Compound & Method & Ta-N distance in the transition state (breaking bond) [Å] & Magnitude of the transition state's imaginary frequency (rigid slab) [cm-1] & Net Bader charge on the adsorbate in the transition state [e] & Zero-point correction to the forward barrier [eV] \\
\hline
the reaction Ta(NH2)Cl4* → TaCl4* + NH2* on N-terminated ε-TaN(10-11) & rev-vdW-DF2 & 3.56 & 108 & -0.91 & -0.04 \\